Crystal, System, Method, Remark, Result
Hf(CH3OH)(MeCp)2(NH2) adsorbed on Hf/N-terminated HfN(100), -, optB88-vdW//rev-vdW-DF2, "the same calculation in rev-vdW-DF2 missed its lab check; some starts fell apart, so it may be short-lived", "reaction energy of formation from solid hafnium and the gases CH4, H2O, NH3 and H2 8.54 eV"
oxygen interstitial near the heterointerface of an amorphous La2O3 film on amorphous SiO2, "2.0 Å into the amorphous SiO2 from interface 1, bonded to 1 La + 1 O + 1 Si at charge 0, bonded to 2 Si at charge -2, Fermi level at the VBM of amorphous La2O3, against O2 molecules", HSE, one site in one model; not converged with the cell's size; not checked against measurements, formation energy (q = 0) 1.33 eV
Ru(CH2CHCHCH2) on the (10-15) surface of ruthenium precovered with 8.9 oxygen atoms per nm², 1.35 nm² surface supercell, rev-vdW-DF2, "this method missed its lab check on clean surfaces; the layer rearranges into a higher form than its reference, and a lower one may exist; the search may have missed a lower arrangement of the layer", "formation energy relative to Ru(s), CH4(g) and H2(g) 3.56 eV"
atomic H adsorbed on Al/Ni-terminated NiAl(110) precovered with 1.2 iPr-dad per nm², "1.64 nm² cell, iPr-dad: 1,4-diisopropyl-1,4-diazabutadiene", r²SCAN+rVV10//rev-vdW-DF2, the same calculation in rev-vdW-DF2 missed its lab check on clean surfaces, ΔE_f (vs. H2(g)) -0.44 eV